Simulation summary

We ran r2SCAN on V_{Ca}[0] in CaIn₂O₄ (No. 63) (28-site supercell) and found that its mean radial shift ⟨Δr⟩ of the defect's first neighbours (negative if inward) is 0.195 angstrom and its maximum displacement of a host atom from its unrelaxed position is 0.356 angstrom.
We ran r2SCAN on V_{Ta}[0] (site 1 of 3) in Ta₇Nb₉ (No. 221) (32-site supercell) and found that its mean radial shift ⟨Δr⟩ of the defect's first neighbours (negative if inward) is -0.183 angstrom and its maximum displacement of a host atom from its unrelaxed position is 0.183 angstrom.
We ran r2SCAN on V_{Ir}[0] in Ru₄IrNiAl₄ (No. 99) (40-site supercell) and found that its mean radial shift ⟨Δr⟩ of the defect's first neighbours (negative if inward) is -0.135 angstrom and its maximum displacement of a host atom from its unrelaxed position is 0.335 angstrom.
When a neutral Ni vacancy (site 2 of 3) in Ir3Ni5 (Cmmm) (32-atom cell) is calculated with r2SCAN, the mean radial shift ⟨Δr⟩ of the defect's first neighbours (negative if inward) is -0.028 angstrom and the maximum displacement of a host atom from its unrelaxed position is 0.035 angstrom.
We ran r2SCAN on Al_{Ru}[0] in RuCuAl₃ (No. 107) (25-site supercell) and found that its mean radial shift ⟨Δr⟩ of the defect's first neighbours (negative if inward) is 0.037 angstrom and its maximum displacement of a host atom from its unrelaxed position is 0.133 angstrom.
When a neutral Ni vacancy in TiRh2Ni (P4/mmm) (32-atom cell) is calculated with r2SCAN, the mean radial shift ⟨Δr⟩ of the defect's first neighbours (negative if inward) is -0.017 angstrom and the maximum displacement of a host atom from its unrelaxed position is 0.038 angstrom.
We ran PBEsol on V_{Ga}[0] in Ga₂Al₂P₃As (No. 5) (32-site supercell) and found that its mean radial shift ⟨Δr⟩ of the defect's first neighbours (negative if inward) is -0.120 angstrom and its maximum displacement of a host atom from its unrelaxed position is 0.279 angstrom.
When a neutral Au vacancy (site 4 of 7) in Au14CuIn (Amm2) (32-atom cell) is calculated with r2SCAN, the mean radial shift ⟨Δr⟩ of the defect's first neighbours (negative if inward) is -0.055 angstrom and the maximum displacement of a host atom from its unrelaxed position is 0.111 angstrom.
We ran r2SCAN on V_{Hf}[0] in HfTiZnGa (No. 119) (32-site supercell) and found that its mean radial shift ⟨Δr⟩ of the defect's first neighbours (negative if inward) is -0.085 angstrom and its maximum displacement of a host atom from its unrelaxed position is 0.095 angstrom.
When V_{Zn}[0] (next to 4 Sc and 4 Zr) in ScZr₂Zn₃ (No. 123) (24-site supercell) is calculated with r2SCAN, the mean radial shift ⟨Δr⟩ of the defect's first neighbours (negative if inward) is -0.057 angstrom and the maximum displacement of a host atom from its unrelaxed position is 0.084 angstrom.
We ran r2SCAN on V_{Ni}[0] in Ni₄AuIn (No. 216) (24-site supercell) (remark: doubtful) and found that its mean radial shift ⟨Δr⟩ of the defect's first neighbours (negative if inward) is -0.035 angstrom and its maximum displacement of a host atom from its unrelaxed position is 0.043 angstrom.
We ran r2SCAN on a neutral In vacancy (site 1 of 7) in In7P2As2Sb3 (P1) (28-atom cell) and found that its mean radial shift ⟨Δr⟩ of the defect's first neighbours (negative if inward) is -0.308 angstrom and its maximum displacement of a host atom from its unrelaxed position is 0.684 angstrom.
We ran r2SCAN on Ba_{Sr}[0] in BaSrPtZn (No. 160) (28-site supercell) and found that its mean radial shift ⟨Δr⟩ of the defect's first neighbours (negative if inward) is 0.006 angstrom and its maximum displacement of a host atom from its unrelaxed position is 0.026 angstrom.
We ran r²SCAN+rVV10 on V_{Se}[0] (site 1 of 3) in Mo₂Se₃Te (No. 160) (24-site supercell) and found that its mean radial shift ⟨Δr⟩ of the defect's first neighbours (negative if inward) is -0.058 angstrom and its maximum displacement of a host atom from its unrelaxed position is 0.064 angstrom.
When V_{Ti}[0] in Sr₂Ti₂O₅ (No. 123) (36-site supercell) is calculated with r2SCAN, the mean radial shift ⟨Δr⟩ of the defect's first neighbours (negative if inward) is 0.146 angstrom and the maximum displacement of a host atom from its unrelaxed position is 0.327 angstrom.
When a neutral C vacancy (next to 1 Mo, 4 Ti and 1 V) in Ti6VMoC4 (R3m) (24-atom cell) is calculated with r2SCAN, the mean radial shift ⟨Δr⟩ of the defect's first neighbours (negative if inward) is 0.024 angstrom and the maximum displacement of a host atom from its unrelaxed position is 0.200 angstrom.